Computed values

optB86b-vdW run on Fe₄Al₃Si (space group P4/mmm, tetragonal), point defect Pb_{Al} (14-fold site), 1 in 12 (remark: doubtful: it includes the strain energy of another functional's geometry) finished: substitution energy = 3.3 eV